Calculated properties

According to HSE06 on r2SCAN geometries, an O atom (bonded to 2 In and 1 Ga at 1.82 to 2.24 Å) in low-density a-InGaZnO₄ (ρ = 4.75 g/cm³) (defect-free, melt-quenched sample 3) (remark: such values missed their lab check; a learned potential made the glass; the sign means little, as η is near 1) has a ¹⁷O NMR quadrupolar coupling parameter C_Q of 5.00 MHz.

According to LAK on r2SCAN geometries, an O atom (neighbours Zn at 1.95 Å (which has 4 O), Zn at 2.15 Å (4 O), In at 2.15 Å (5 O), In at 2.26 Å (5 O); 2.6 Å from the defect) at an O vacancy holding one H (charge +1; as H on metal; the missing O was bonded to 1 In and 3 Zn; nearest metals Zn at 2.0 Å, In at 2.1 Å, Zn at 2.4 Å, Zn at 2.5 Å and Zn at 3.4 Å) in a-InGaZnO (In:Ga:Zn = 3:1:2) (remark: such values missed their lab check; a learned potential made the glass) has a ¹⁷O NMR quadrupolar coupling parameter C_Q of 2.62 MHz and a quadrupole asymmetry parameter η of 0.77.